Computed values

Task: estimate the ωB97M-V//ωB97X-D3(BJ) result for the dissociation of GeH₃Cl into GeH₃ and Cl in the gas phase (remark: not checked against measurements).
Answer: bond dissociation energy D_0 4.10 eV

Q: What does ωB97M-V//ωB97X-D3(BJ) give for the gas-phase dissociation GeH2(tBu) → GeH(tBu) + H (remark: not checked against measurements)?
A: The bond dissociation energy D_0 is 2.36 eV.